* amorphous InGaZnO4 generated with a cooling rate of 3 K/ps, H that isn't a hydroxyl's at interstitial H (charge 0; with a neutral H atom or a hole on O): r²SCAN (remark: a learned potential made the glass; such forms are almost never the stable ones; most sites ionize in HSE06) isotropic ¹H hyperfine coupling (mean over the 5 sites where it's bonded to 2 Zn) 804 MHz
* gaseous GaCl3(PMe3), name: trichloro(trimethylphosphine)gallium: binary-encounter-Bethe (BEB) theory on Hartree-Fock orbitals with an ωB97M-V threshold (remark: not checked against measurements) σ_ion (total, electron impact, 10 eV) 0.00927 Å², σ_ion (total, electron impact, 12 eV) 0.396 Å², σ_ion (total, electron impact, 15 eV) 2.81 Å², σ_ion (total, electron impact, 20 eV) 8.03 Å², σ_ion (total, electron impact, 30 eV) 15.6 Å², σ_ion (total, electron impact, 50 eV) 21.8 Å²
* amorphous In-Ga-Zn oxide (In:Ga:Zn = 1:1:4), Zn atom (bonded to 4 O at 1.93 to 1.99 Å), defect-free, quenched sample 2: LAK on r2SCAN geometries (remark: such values missed their lab check; a learned potential made the glass) electric quadrupole interaction constant C_Q(⁶⁷Zn) 10.2 MHz
* wurtzite AlN with Zn on 8.33% of the cation sites and Zr on 8.33% of the cation sites, (0001) film at 0% biaxial strain, one quasi-random Al40Zn4Zr4N48 cell: r2SCAN+rVV10 (remark: the same calculation in HSE06 missed its lab check) calculated bandgap energy (counting any defect levels) 2.7 eV
* H3O⁺-mediated Si–O bond hydrolysis in SiF3–OSiF3 (SiO2 cluster model) in aqueous solution, 3 further explicit waters, etchant at 1 mol/L, associative path: PBE0-D3(BJ)/SMD//B3LYP-D4 (remark: this method missed its lab check; probably too high, as the hydronium must stay beside the bond) ΔGRC relative to isolated reactants (T = 25 °C) 41.1 kJ/mol, free energy of intermediate 1 (adduct) at 25 °C with respect to the separated reactants 43.1 kJ/mol, free energy of the hydrogen-transfer transition state TS2 with respect to the isolated reactants at 25 °C 52.5 kJ/mol, G(INT2, adduct) − G(separated reactants) at 25 °C 46.8 kJ/mol, ΔG(isolated reactants → TS3) at 25 °C with Si-O bond breaking and H transfer in TS3 65.6 kJ/mol, ΔG(separated reactants → product complex) at 25 °C 39.8 kJ/mol
* amorphous In-Ga oxide (In:Ga = 1:1), O atom (bonded to 1 In and 3 Ga; 3.04 Å from the defect) at an O vacancy (charge 0; the missing O was bonded to 1 In and 2 Ga; nearest metals Ga at 1.7 Å, Ga at 1.7 Å, In at 2.5 Å, In at 2.9 Å and Ga at 3.2 Å): r²SCAN (remark: such values missed their lab check; a learned potential made the glass) nuclear quadrupole coupling constant C_Q of ¹⁷O 3.82 MHz, electric field gradient asymmetry parameter 0.70
* mono-H-terminated Si(111), one H per top-layer Si, etch step (*Si)GeBr3 → *SiBr + GeBr2(g) (GeBr2 leaving), 1.15 nm² cell: transition-state theory on rev-vdW-DF2//r2SCAN+rVV10 (remark: r2SCAN+rVV10 missed its lab check on barriers) log10[k(25 °C)/s⁻¹] for crossing the barrier -2.0, log10[k(250 °C)/s⁻¹] for crossing the barrier 4.4, log10[k(600 °C)/s⁻¹] for crossing the barrier 7.8
* non-crystalline HfF4, reaction Hf* + 4 F* + 2 H2(g) → Hf vacancy + HfH2F2(g) + 2 HF(g) at a top Hf atom (originally bonded to 6 F), 1.39 nm² cell: ωB97M-V//r2SCAN+rVV10 (remark: r2SCAN+rVV10 missed its lab check on which materials etch; one site of one small amorphous model) overall reaction energy, normalized per atom removed 7.25 eV